alpha-Al₂O₃ (space group R-3c), Al-site Cd, charge 0, spin 1/2, about C1 symmetry, nucleus: O with 3 Al at 1.82 to 1.95 Å and 1 Cd at 2.23 Å, 2.67 Å from the atom with the most spin by DD-PBE0 on HSE06 geometries -> isotropic hyperfine parameter a for ¹⁷O -4.97 MHz, anisotropic ¹⁷O hyperfine coupling constant b (A∥ = a + 2b) -9.41 MHz, net unpaired spin inside the atomic Voronoi polyhedron 0.051 electrons
HfO₂ (space group Pca2₁), pair made of a H interstitial defect and Hf-site Si, charge 0, spin 1/2, about C1 symmetry, nucleus: O with 1 H at 1.00 Å and 3 Hf at 2.16 to 2.26 Å, 2.8 Å from the atom with the most spin by PBEsol on HSE06 geometries (remark: this charge is never the stable one; the electron may be partly the host's own) -> isotropic hyperfine parameter a for ¹⁷O -60.8 MHz, anisotropic ¹⁷O hyperfine coupling constant b (A∥ = a + 2b) -14.3 MHz, electric quadrupole interaction constant eQV_zz/h of O-17 -4.99 MHz, net unpaired spin inside the atomic Voronoi polyhedron 0.081 electrons
HfZrO4 (space group Pc), Al on Zr's site next to La on Hf's site, polar orthorhombic phase, Hf and Zr in alternate (001) planes, charge -1, spin 1/2, about C1 symmetry, nucleus: O with 1 O at 2.11 Å, 1 Zr at 2.12 Å and 2 Hf at 2.13 to 2.17 Å, 2.11 Å from the atom with the most spin by PBEsol on HSE06 geometries (remark: this charge is never the stable one) -> isotropic hyperfine parameter a for ¹⁷O -47.6 MHz, anisotropic ¹⁷O hyperfine coupling constant b (A∥ = a + 2b) -66.2 MHz, electric quadrupole interaction constant eQV_zz/h of O-17 -5.48 MHz, net unpaired spin inside the atomic Voronoi polyhedron 0.412 electrons
monoclinic ZrO₂, Zr-site Fe, charge -2, spin 2, about C1 symmetry, nucleus: O with 3 Zr at 2.10 to 2.18 Å, 2.47 Å from the atom with the most spin by r2SCAN on HSE06 geometries (remark: in a test radical the isotropic part was over 25% off the all-electron value) -> isotropic hyperfine parameter a for ¹⁷O -5.57 MHz, anisotropic ¹⁷O hyperfine coupling constant b (A∥ = a + 2b) -1.46 MHz